Simulation summary

Calculations on Pb5(PO4)3I in P63/m with r2SCAN shifted to the HSE06 gap yield a static refractive index n(0) of 2.10, an optical permittivity ε_opt of 4.40, a real refractive index (589 nm) of 2.16, a double refraction at long wavelengths of 0.018, a double refraction for 589 nm light of 0.023 and a constringence of 22.
With r2SCAN+rVV10 shifted to the HSE06 gap, we obtain for Cs2GeS4 in C2/m a static refractive index n(0) of 2.02, an optical permittivity ε_opt of 4.06, a real refractive index (589 nm) of 2.09, a double refraction at long wavelengths of 0.221, a double refraction for 589 nm light of 0.251 and a constringence of 18.
With r2SCAN shifted to the HSE06 gap, we obtain for SrSbAsO6 in P312, no. 149 a static refractive index n(0) of 1.79, an optical permittivity ε_opt of 3.21, a real refractive index (589 nm) of 1.81, a double refraction at long wavelengths of 0.051, a double refraction for 589 nm light of 0.055 and a constringence of 49.
Calculations on Ra2PI in R-3m, no. 166 with r2SCAN+rVV10 shifted to the HSE06 gap yield a static refractive index n(0) of 2.31, an optical permittivity ε_opt of 5.35, a real refractive index (589 nm) of 2.64, a double refraction at long wavelengths of 0.007, a double refraction for 589 nm light of 0.067 and an E_onset (direct absorption, α = 1/μm) of 1.97 eV.
Calculations on barium gallium oxide (Ba2Ga6O11) in Pnnm, no. 58 with r2SCAN shifted to the HSE06 gap yield a static refractive index n(0) of 1.81, an optical permittivity ε_opt of 3.27, a real refractive index (589 nm) of 1.84, a double refraction at long wavelengths of 0.002, a double refraction for 589 nm light of 0.002 and a constringence of 44.
With r2SCAN+rVV10 shifted to the HSE06 gap, we obtain for C5H9NO3S in P-1, no. 2 a static refractive index n(0) of 1.70, an optical permittivity ε_opt of 2.91, a real refractive index (589 nm) of 1.74, a double refraction at long wavelengths of 0.349, a double refraction for 589 nm light of 0.407 and a constringence of 23.
Calculations on cadmium gallium chloride (Cd3Ga2Cl8) in C2/m, no. 12 with r2SCAN+rVV10 shifted to the HSE06 gap yield a static refractive index n(0) of 1.92, an optical permittivity ε_opt of 3.67, a real refractive index (589 nm) of 1.98, a double refraction at long wavelengths of 0.013, a double refraction for 589 nm light of 0.017 and a constringence of 21.
Calculations on lithium iron fluoride (LiFeF6) in P42nm, no. 102 with r2SCAN+U shifted to the HSE06 gap yield a static refractive index n(0) of 1.82, an optical permittivity ε_opt of 3.33, a real refractive index (589 nm) of 1.91, a double refraction at long wavelengths of 0.025, a double refraction for 589 nm light of 0.028 and a constringence of 13.
Calculations on aluminum titanium bromide (Al2TiBr8) in Pnnm, no. 58 with r2SCAN+U+rVV10 shifted to the HSE06 gap yield a static refractive index n(0) of 1.83, an optical permittivity ε_opt of 3.33, a real refractive index (589 nm) of 1.86, a double refraction at long wavelengths of 0.058, a double refraction for 589 nm light of 0.067 and a constringence of 32.
Calculations on C15H17ClN2O in P-1, no. 2 with r2SCAN+rVV10 shifted to the HSE06 gap yield a static refractive index n(0) of 1.95, an optical permittivity ε_opt of 3.79, a real refractive index (589 nm) of 2.11, a double refraction at long wavelengths of 0.726, a double refraction for 589 nm light of 1.003 and an E_onset (direct absorption, α = 1/μm) of 2.36 eV.
With r2SCAN+rVV10 shifted to the HSE06 gap, we obtain for RbPaTe2Cl in P21/m, no. 11 a static refractive index n(0) of 2.17, an optical permittivity ε_opt of 4.70, a real refractive index (589 nm) of 2.30, a double refraction at long wavelengths of 0.299, a double refraction for 589 nm light of 0.378 and an E_onset (direct absorption, α = 1/μm) of 2.39 eV.
With r2SCAN+rVV10 shifted to the HSE06 gap, we obtain for Cs6HCl3F2 in C2/m, no. 12 a static refractive index n(0) of 1.60, an optical permittivity ε_opt of 2.56, a real refractive index (589 nm) of 1.62, a double refraction at long wavelengths of 0.009, a double refraction for 589 nm light of 0.010 and a constringence of 42.